Ba<sub>2</sub>V<sub>3</sub>O<sub>8</sub>(OH) [#11] was studied in r²SCAN+U, where its enthalpy of formation equals -2.73 eV per atom.

clinopyroxene MgGeO<sub>3</sub> was studied in r2SCAN, where its enthalpy of formation equals -2.35 eV per atom. As measured, MgGeO3 (phase not stated) has a formation enthalpy of -1208.3 kJ/mol (298 K).

NdRhIn2 [Cmcm] was studied in PBEsol, where its enthalpy of formation equals -0.63 eV per atom.

SrCaMgP2 [P3m1] was studied in r2SCAN, where its enthalpy of formation equals -1.22 eV per atom.